Computed values

Within HSE06+rVV10 on r²SCAN+rVV10 geometries, one Sc atom on free-standing pristine hexagonal bilayer SiO2 (remark: the same calculation in r2SCAN+rVV10 missed its lab check) is found to have a binding energy (at its deepest site, against the free atom, positive if bound) of 0.13 eV and an energy relative to the free atom (at the transition state for passing through) of 1.07 eV.
a single gas-phase pair of neutral P and La atoms (lowest-energy electronic solution found, vs. two non-interacting atoms) was studied in scalar-relativistic MP2 (remark: not checked against measurements), where its interaction energy (1.1 Å apart) equals 108.3 eV, its interaction energy (1.2 Å apart) equals 73.21 eV, its interaction energy (1.3 Å apart) equals 48.60 eV, its interaction energy (1.4 Å apart) equals 31.28 eV, its interaction energy (1.5 Å apart) equals 19.44 eV and its interaction energy (1.8 Å apart) equals 2.197 eV.
Within r2SCAN, interstitial Ti in monoclinic HfO2 (P21/c) (net spin 0 μB at charge +2 and 1 μB at charge +1) (remark: the spin is unsure; a lower electronic state was found; from an extrapolated curve; such barriers missed their lab check, and real ones can be far lower) is found to have a classical capture barrier from the configuration-coordinate curves (electron capture at charge +2) of 0.08 eV.
antipolar orthorhombic (Pbca) ZrO2 with Ce on 6.25% of the cation sites (clamped to the polar phase's (001) plane at 0% biaxial strain, in its own lowest orientation, one quasi-random Zr30Ce2O64 cell) was studied in LDA (remark: not checked against measurements), where its energy relative to the polar Pca21 film equals -8.6 meV per formula unit.
Zinc diffusing by the vacancy mechanism in CuAl2 (copper dialuminide) (I4/mcm, No. 140) (substituting for Al, as a complex with a vacant Al site) was studied in r2SCAN (remark: this method missed its lab check), where its activation energy of diffusion at a fixed vacancy concentration equals 0.54 eV.
Within r²SCAN+rVV10, the reaction O-GaMe2* + O → O-GaMe(CH2)* + OH (hydrogen abstraction by a radical; following O-H* + GaMe3 → O-GaMe2* + CH4; the grafted Ga is bonded to one O and one OH of the surface) on hydroxylated β-Ga2O3 substrate, (010) face, OH site density 5.8 nm^-2 (terminal) and 5.8 nm^-2 (bridging) (A = 1.37 nm² per surface cell) (remark: not checked against measurements; a spin crossing wasn't calculated; its electronic state is in doubt) is found to have a reverse barrier (from the adsorbed products) of 0.74 eV and an overall barrier (largest rise from any state to a later one, desorption included) of 0.70 eV.
A Cl atom (bonded to Al, and to Si of the surface) of intact adsorbed AlMe2Cl on clean Si(100)-p(2×2) surface with asymmetric dimers (at a coverage of 0.85/nm²) was studied in r²SCAN on r²SCAN+rVV10 geometries (remark: partly dissociated, with a bond stretched by over 18%; at best metastable, as a reacted form is lower), where its Bader charge of Cl (ground state) equals -0.80 e, its Bader charge of Cl (with the core hole, counting its charge) equals -0.08 e and its adsorbate's gain of Bader electrons with the core hole (which overstates the charge transfer) equals 0.24.
An In atom (with a share of the trapped electrons; neighbours O at 2.09, 2.12 and 2.21 Å; nearest metal Ga at 2.56 Å; 6.19 Å from the defect) at interstitial H (charge -1; as a hydroxyl; nearest metals Zn at 2.3 Å, Ga at 2.4 Å, Zn at 2.9 Å, In at 2.9 Å and Ga at 3.0 Å) in amorphous In-Ga-Zn-O (In:Ga:Zn = 1:2:1) was studied in HSE06 on r²SCAN geometries (remark: such values missed their lab check, which had only other elements; a learned potential made the glass; metals trap two of the electrons, and in HSE06 such forms are almost never as stable as charge +1; includes a lasting rearrangement of the glass), where its quadrupole coupling C_Q of ¹¹⁵In equals -420 MHz and its field-gradient asymmetry η equals 0.54.